DFT (r2SCAN) predicts that Lu₂YLa₃Se₃S₃ (Cm) has an average distance from Y to its 6 nearest neighbors of 2.817 Å and an average distance from Lu to its 6 nearest neighbors of 2.766 Å. DFT (PBEsol) predicts that ScYSi₂O₇ (C2) has an average distance from Y to its 6 nearest neighbors of 2.266 Å and an average distance from Sc to its 6 nearest neighbors of 2.114 Å. hybrid DFT (HSE06) gives LaYMo2N6 (Pm) an average distance from Y to its 6 nearest neighbors of 2.396 Å and an average distance from La to its 6 nearest neighbors of 2.473 Å. DFT (r2SCAN) gives YSc3As3S (Amm2) an average distance from Y to its 6 nearest neighbors of 2.808 Å.